CaLaAu4 (space group Imm2) | r²SCAN (remark: metallic, and in good metals electrons carry most of the heat) | ratio of bulk to shear moduli (K/G) 5.57 | longitudinal sound velocity v$_L$ 2.91 km/s | shear-wave speed c$_s$ 1.11 km/s | Debye velocity 1.26 km/s | θ$_{Debye}$ 131 K | minimal lattice thermal conductivity (k$_{min}$) 0.35 W/(m·K)
GdCuAs$_2$ (space group P4/nmm) | r²SCAN | Cu NQCC (absolute value) 4.56 MHz | highest Cu NQR frequency 2.28 MHz
Ni$_3$Cu$_2$Si$_2$ (space group R$\bar{3}$m) | r²SCAN | mean atoms-in-molecules (AIM) basin volume for Ni 11.1 Å^3 | mean atoms-in-molecules (AIM) basin volume for Cu 11.6 Å^3 | mean atoms-in-molecules (AIM) basin volume for Si 11.6 Å^3
BaCu$_4$Ga$_2$ (space group I4/mcm) | r²SCAN | daylight transmission at 10 nm thickness 42 % | width of the photon-energy range with hyperbolic dispersion 0.00 eV | average interband ε₂ between 800 and 2500 nm 34